Simulation summary

lanthanum indium oxide (La3InO6) [Cmc2_1]; DFT-r2SCAN; magnetic moment 0.0 μB per atom
lanthanum platinum silicide (LaPt5Si3) [Cmcm]; DFT-r2SCAN; magnetic moment 0.0 μB per atom
Pt6Si5 [P21/m]; DFT-r2SCAN; magnetic moment 0.0 μB per atom
Cu3Mn3Te8 [R-3m]; r2SCAN+rVV10; magnetic moment 0.7 μB per atom